Simulation summary

## LiLaGe in P-62m, no spin
r2SCAN results
mass per unit volume: 5.06 g/cm³
cohesion energy: 3.91 eV atom⁻¹
total DOS at the Fermi energy: 0.017 per eV per atom

## AlNbTi$_4$ in P3m1, no. 156
r2SCAN results
mass per unit volume: 5.06 g/cm³
formation energy with respect to competing phases: 57 meV per atom
cohesion energy: 4.94 eV atom⁻¹
total DOS at the Fermi energy: 0.59 per eV per atom

## AlB$_4$Co in Cmmm, no. 65
r2SCAN results
mass per unit volume: 4.39 g/cm³
formation energy with respect to competing phases: 217 meV per atom
cohesion energy: 5.48 eV atom⁻¹
total DOS at the Fermi energy: 0.26 per eV per atom

## FeSi3 in P-1
r2SCAN results
mass per unit volume: 4.17 g/cm³
formation energy with respect to competing phases: 120 meV per atom
cohesion energy: 4.76 eV atom⁻¹
total DOS at the Fermi energy: 0.15 per eV per atom

## Mn$_2$O$_3$ in C2/c, no. 15
r2SCAN+U results
mass per unit volume: 5.05 g/cm³
formation energy with respect to competing phases: 42 meV per atom
lab value: Mn2O3 (bixbyite, Ia-3): density 5.027 g/cm³ (X-ray density from cell volume, diffraction)

## triclinic SbSiTe4 in No. 2
r2SCAN+rVV10 results
mass per unit volume: 5.39 g/cm³
formation energy with respect to competing phases: 30 meV per atom
cohesion energy: 3.02 eV atom⁻¹

## GeIn$_2$ in P-3m1, no. 164
r2SCAN results
mass per unit volume: 6.37 g/cm³
cohesion energy: 2.88 eV atom⁻¹
total DOS at the Fermi energy: 0.29 per eV per atom

## B$_2$CrN$_2$WZr$_2$ in Amm2, no. 38
r2SCAN results
mass per unit volume: 9.02 g/cm³
formation energy with respect to competing phases: 28 meV per atom
cohesion energy: 6.76 eV atom⁻¹
total DOS at the Fermi energy: 0.16 per eV per atom

## AsFeSe$_2$Ti in P2$_1$/m, no. 11
r2SCAN+rVV10 results
mass per unit volume: 5.87 g/cm³
formation energy with respect to competing phases: 161 meV per atom
cohesion energy: 4.34 eV atom⁻¹
total DOS at the Fermi energy: 0.53 per eV per atom

## Ru3B4 in P63/mmc
r2SCAN results
mass per unit volume: 8.61 g/cm³
formation energy with respect to competing phases: -4 meV per atom
cohesion energy: 6.60 eV atom⁻¹
total DOS at the Fermi energy: 0.23 per eV per atom

## ZrTaN3 in P6/mmm
r2SCAN results
mass per unit volume: 6.90 g/cm³
formation energy with respect to competing phases: 190 meV per atom
cohesion energy: 6.93 eV atom⁻¹
total DOS at the Fermi energy: 0.16 per eV per atom

## BaCo$_4$O$_5$ in I-4, no. 82
r2SCAN results
mass per unit volume: 5.73 g/cm³
formation energy with respect to competing phases: 102 meV per atom
cohesion energy: 4.91 eV atom⁻¹

## Ni$_2$Pt$_3$ in P4/m, no. 83
r2SCAN results
mass per unit volume: 17.12 g/cm³
formation energy with respect to competing phases: 30 meV per atom
cohesion energy: 5.37 eV atom⁻¹
total DOS at the Fermi energy: 1.15 per eV per atom

## Au$_3$La$_4$Ni in Pmm2, no. 25
r2SCAN results
mass per unit volume: 9.39 g/cm³
formation energy with respect to competing phases: 20 meV per atom
cohesion energy: 4.55 eV atom⁻¹
total DOS at the Fermi energy: 0.82 per eV per atom

## Ni$_3$Sc$_3$Y$_2$ in Pbcm, no. 57
r2SCAN results
mass per unit volume: 5.00 g/cm³
formation energy with respect to competing phases: 32 meV per atom
cohesion energy: 4.60 eV atom⁻¹
total DOS at the Fermi energy: 0.73 per eV per atom

## GeSi in Pmma, no. 51
r2SCAN+rVV10 results
mass per unit volume: 3.94 g/cm³
formation energy with respect to competing phases: 9 meV per atom
cohesion energy: 4.43 eV atom⁻¹

## Bi$_2$O$_3$ in P3, no. 143, non-spin-polarized
r2SCAN results
mass per unit volume: 7.65 g/cm³
cohesion energy: 3.59 eV atom⁻¹
lab value: Bi2O3 (P21/c): cohesive energy 1735.6 kJ/mol, or 3.5977 eV per atom (298 K, standard enthalpy of atomisation); Bi2O3 (α, P21/c): density 9.39 g/cm³

## Sb$_4$Ta$_3$ in C2/m, no. 12
r2SCAN+rVV10 results
mass per unit volume: 11.07 g/cm³
formation energy with respect to competing phases: 81 meV per atom
cohesion energy: 5.30 eV atom⁻¹
total DOS at the Fermi energy: 0.39 per eV per atom

## AlBe$_6$Fe$_6$ in R-3m, no. 166
r2SCAN results
mass per unit volume: 5.32 g/cm³
formation energy with respect to competing phases: 89 meV per atom
cohesion energy: 4.31 eV atom⁻¹
total DOS at the Fermi energy: 0.40 per eV per atom

## Br$_6$GaHo in R-3m, no. 166
r2SCAN+rVV10 results
mass per unit volume: 3.41 g/cm³
formation energy with respect to competing phases: 147 meV per atom

## AsCu$_6$P$_2$ in P-3m1, no. 164
r2SCAN+rVV10 results
mass per unit volume: 6.90 g/cm³
cohesion energy: 3.96 eV atom⁻¹
total DOS at the Fermi energy: 0.386 per eV per atom

## NiSc2Se5 in Cm
r2SCAN+rVV10 results
mass per unit volume: 5.26 g/cm³
formation energy with respect to competing phases: 63 meV per atom
cohesion energy: 4.66 eV atom⁻¹
total DOS at the Fermi energy: 0.18 per eV per atom

## pyrite-type N$_2$Si
r2SCAN results
mass per unit volume: 4.26 g/cm³
formation energy with respect to competing phases: 375 meV per atom
cohesion energy: 5.37 eV atom⁻¹

## HfSi$_6$ in Cmcm, no. 63
r2SCAN results
mass per unit volume: 4.42 g/cm³
formation energy with respect to competing phases: 152 meV per atom
cohesion energy: 5.00 eV atom⁻¹
total DOS at the Fermi energy: 0.19 per eV per atom